Computed values

Hf4 N1 (Pm-3m) was studied in LDA, where its volume equals 17.0 Å3/atom.

ordered In0.25Ga0.25Al0.5Sb (Amm2) was studied in PBEsol (remark: without LO-TO splitting), where its maximum zone-center phonon frequency (no LO-TO splitting) equals 316 cm^-1.

CaZr2TeO8 (Cmmm) (+3% biaxial strain in the (001) plane, other dimensions held) was studied in SevenNet-l3i5+D3(BJ) (machine-learned potential), where its lowest zone-center optical phonon frequency (negative if imaginary) equals 84.80 cm^-1.

Within PBEsol, Mo1 Rh2 (P6_3/mmc) is found to have an elastic stiffness c33 of 475.2 GPa, an elastic stiffness c44 of 47.72 GPa, a direction-averaged Drude plasma frequency of 3.917 eV, a basal-plane Drude plasma energy ħω_p of 3.972 eV, an intraband plasma energy for polarisation parallel to the c axis of 3.804 eV and a ρ0λ averaged over transport directions of 10.70 10⁻¹⁶ Ω m².